T-phase (P42/nmc) HfO2 (101) film with 5 layers of metal ions and vacuum on both sides, indexed with a = 3.6 Å, b = 3.6 Å, c = 5.2 Å, (1×2) surface cell, unpassivated by r2SCAN+rVV10 (remark: not checked against measurements; it may have no barrier to the lower form; only metastable) → surface formation energy (mean of both faces) 1.5 J/m², relative energy with the bulk monoclinic (P21/c) phase set to zero 558.5 meV per cation, excess energy over the most stable geometry identified for the same slab 17 meV per cation, magnitude of the vacuum potential step across the slab 0.01 eV